At the DFT-r2SCAN level, Sc2NiOs3 [R-3m, no. 166] shows an average QTAIM charge of Sc of 1.61 e, an average QTAIM charge of Ni of -0.35 e and an average QTAIM charge of Os of -0.96 e.

According to DFT-r2SCAN, NiPt [I41/amd, no. 141] has an average QTAIM charge of Ni of 0.38 e and an average QTAIM charge of Pt of -0.38 e.

At the DFT-r2SCAN level, NbMoIrPt [Pmmm, no. 47] shows an average QTAIM charge of Nb of 1.34 e, an average QTAIM charge of Mo of 0.67 e, an average QTAIM charge of Ir of -0.95 e and an average QTAIM charge of Pt of -1.07 e.

According to DFT-r2SCAN, V4Pd5 [I4/mmm, no. 139] has an average QTAIM charge of V of 0.77 e and an average QTAIM charge of Pd of -0.62 e.